Computed values

compound; system; theory; largest lasting moment of a d shell in the paramagnet [μB]; largest instantaneous moment of a d shell [μB]
B2 CoGa; Pd incorporated on the Co sublattice (Pd_Co), 1 in 16; PBEsol+DMFT; 0.267; 1.388